Simulation summary

PET-MAD-S 1.6 (machine-learned potential) predicts that ordered Sr0.75Ca0.25Ag2Al2 (I4mm) has a formation energy of -0.25 eV per atom.
PBEsol gives the (1 0 0) facet of Rh2Sb (Pnma) (8.5 Å thick film) a near-Fermi-level density of states (DOS, window half-width ≈ 0.4 eV) of 0.876 states/eV per atom.
r²SCAN predicts that a neutral vacancy on the thallium sublattice in Tl2WCl4Br2 (C2/m) (relative to the pure elements, supercell of 36 atoms) has a defect formation enthalpy ΔHf of 0.87 eV.
optB88-vdW predicts that ZnHg4Se2Te3 (Cm) (remark: doubtful: it includes the strain energy of another functional's geometry) has an alloy formation enthalpy from the Imm2 parent compounds Zn5Se2Te3 and Hg5Se2Te3 of -2.104 meV atom⁻¹.